First-principles data

ordered InSe0.5S0.5 (P1)
functional: HSE06+D3
remark: doubtful: it relaxed to a cell whose proportions differ from the given one's by over 8%
computed energy gap: 2.3 eV

(100) Fe13Si2 surface (C2/m), t_film = 11.3 Å
functional: HSE06
computed energy gap: 0.0 eV